Simulation summary

clean (0001) facet of α-phase Al2O3, ordered monolayer of the carboxylic acid C3H6O2 (R-COOH → RCOO* + H*, R = ethyl, H* on a surface anion) by optB88-vdW on rev-vdW-DF2 geometries (remark: this kind of calculation missed its lab check; at one density or more, a surface atom has sunk, which raises the work function, and another form may be as low) → packing density with the lowest energy per molecule (out of 2.56, 3.41 and 5.11) 3.41 molecules/nm²
clean TiN(100) surface, ordered monolayer of the carboxylic acid C5H10O2 (R-COOH → RCOO* + ½ H2, R = butyl) by BEEF-vdW on rev-vdW-DF2 geometries (remark: this kind of calculation missed its lab check) → packing density with the lowest energy per molecule (out of 3.2, 3.74 and 4.48) 4.48 molecules/nm²
bare monoclinic WO3(001), ordered monolayer of the sulfonic acid C6H6O3S (R-SO3H → RSO3* + H*, R = phenyl, H* on a surface anion) by rev-vdW-DF2 (remark: this kind of calculation missed its lab check; at one density or more, protons moved, so the layer isn't quite the equation's product) → packing density with the lowest energy per molecule (out of 1.84 and 3.69) 3.69 molecules/nm²
bare Cu(100), ordered monolayer of the sulfonic acid C12H26O3S (R-SO3H → RSO3* + ½ H2, R = dodecyl) by r2SCAN+rVV10 on rev-vdW-DF2 geometries (remark: this kind of calculation missed its lab check) → packing density with the lowest energy per molecule (out of 3.94, 4.51 and 5.26) 4.51 molecules/nm²
pristine W(110), ordered monolayer of the phosphonic acid C11H25O3P (R-PO(OH)2 → RPO3H* + ½ H2, R = undecyl) by BEEF-vdW on rev-vdW-DF2 geometries (remark: this kind of calculation missed its lab check) → packing density with the lowest energy per molecule (out of 3.54, 4.04 and 4.72) 4.72 molecules/nm²
bare monoclinic HfO2(-111), ordered monolayer of the phosphonic acid C6H7O3P (R-PO(OH)2 → RPO3H* + H*, R = phenyl, H* on a surface anion) by rev-vdW-DF2 (remark: this kind of calculation missed its lab check; at one density or more, a proton has passed between the heads, so the equation gives their average form; at one density or more, protons moved, so the layer isn't quite the equation's product) → packing density with the lowest energy per molecule (out of 2.29 and 4.58) 2.29 molecules/nm²
clean Cu2O(111) surface, ordered monolayer of the phosphonic acid C18H39O3P (R-PO(OH)2 → RPO3H* + H*, R = octadecyl, H* on a surface anion) by r2SCAN+rVV10 on rev-vdW-DF2 geometries (remark: this kind of calculation missed its lab check; a non-stoichiometric surface may be more stable; at one density or more, not every molecule is bonded to the surface; at one density or more, protons moved, so the layer isn't quite the equation's product; at one density or more, includes a rearrangement of the surface) → packing density with the lowest energy per molecule (out of 3.23 and 4.84) 3.23 molecules/nm²
pristine m-ZrO2(-111), ordered monolayer of the thiol C10H5F17S (R-SH → RS* + H*, R = 1H,1H,2H,2H-perfluorodecyl, H* on a surface anion) by BEEF-vdW on rev-vdW-DF2 geometries (remark: this kind of calculation missed its lab check; at one density or more, protons moved, so the layer isn't quite the equation's product) → packing density with the lowest energy per molecule (out of 2.25 and 3.38) 2.25 molecules/nm²
bare Au(111), ordered monolayer of the carboxylic acid C9H18O2 (R-COOH → RCOO* + ½ H2, R = octyl) by BEEF-vdW on rev-vdW-DF2 geometries (remark: this kind of calculation missed its lab check; without the herringbone reconstruction) → packing density with the lowest energy per molecule (out of 3.92, 4.58 and 5.49) 4.58 molecules/nm²
pristine Mo(110), ordered monolayer of the phosphonic acid C6H7O3P (R-PO(OH)2 → RPO3H* + ½ H2, R = phenyl) by r2SCAN+rVV10 on rev-vdW-DF2 geometries (remark: this kind of calculation missed its lab check) → packing density with the lowest energy per molecule (out of 3.58, 4.09 and 4.77) 4.77 molecules/nm²
bare anatase TiO2(101), ordered monolayer of the carboxylic acid C5H10O2 (R-COOH → RCOO* + H*, R = butyl, H* on a surface anion) by r2SCAN+rVV10 on rev-vdW-DF2 geometries (remark: this kind of calculation missed its lab check; at one density or more, protons moved, so the layer isn't quite the equation's product) → packing density with the lowest energy per molecule (out of 2.58, 3.45 and 5.17) 2.58 molecules/nm²
bare Ru(0001), ordered monolayer of the thiol C12H10S (R-SH → RS* + ½ H2, R = biphenyl-4-yl) by optB88-vdW on rev-vdW-DF2 geometries (remark: this kind of calculation missed its lab check) → packing density with the lowest energy per molecule (out of 3.17, 3.97 and 4.54) 3.17 molecules/nm²